Computed values

With HSE06 hybrid DFT, we obtain for NbTaW4CN5 (space group Pm) a V/N of 10.3 Å³/atom.
With HSE06 hybrid DFT, we obtain for barium aluminum niobate (space group Fm-3m) (remark: doubtful) a conduction-band effective mass of 0.97 m0.
Calculations on ScTiRu (space group Pmmm) with PET-OMat-S (machine-learned potential) yield a polycrystalline shear modulus in the Voigt-Reuss-Hill approximation of 50.28 GPa, an isotropic Young's modulus in the Voigt–Reuss–Hill (VRH) scheme of 130.2 GPa, an isotropic Poisson ratio (VRH) of 0.295, a polycrystalline longitudinal elastic wave velocity vl of 5.283 km/s, a transverse elastic wave velocity in the polycrystal of 2.847 km/s and an elastic-constant Debye temperature TD of 365.8 K.
With HSE06 hybrid DFT, we obtain for K2NaLaF6 (space group I4/m) (-1.5% biaxial strain parallel to (001)) a computed band-gap energy of 8.22 eV.
Calculations on HfNb2P (space group Cmcm) (at 20 GPa) with r2SCAN meta-GGA yield a mean density of states in a window of roughly ±0.2 eV centred on EF of 0.416 states/eV per atom.
With DFT (PBEsol), we obtain for MgHg2ZnTe4 (space group R3m) (R3m chemical order, 20% hetero-pairs) a total energy with respect to the R3m configuration with 40% unlike-atom pairs of 1.164 meV per atom.
With r2SCAN+D3(BJ), we obtain for C6H5NO2 (space group P-1) a computed band-gap energy of 3.55 eV.
Calculations on Ti3Ru3IrPt2Sn3 (space group Imm2) (+2.25% [100] uniaxial strain) with HSEsol yield a V/N of 15.4 Å³/atom.
Calculations on Mn3Fe3PdNi (space group Cmcm) with MACE-MPA-0 (machine-learned potential) yield an enthalpy of formation of 0.07 eV atom⁻¹.
With TPSS, we obtain for LaPd2 (space group Fd-3m) (with the lattice vectors of YbPd2) a mean density of states in a window of roughly ±0.2 eV centred on EF of 0.523 states/eV per atom.
With HSE06+BSE, we obtain for AgAlGeS4 (space group I-4) (+2% uniaxial strain along [001], other dimensions held) an EB of the lowest-lying direct exciton of 0.459 eV, a reflectance at 589 nm of 19.58 % and a refractive index at 589 nm of 2.588.
With r2SCAN meta-GGA, we obtain for Ta2W3Ti2 (space group R-3m) an enthalpy of formation of 0.01 eV atom⁻¹.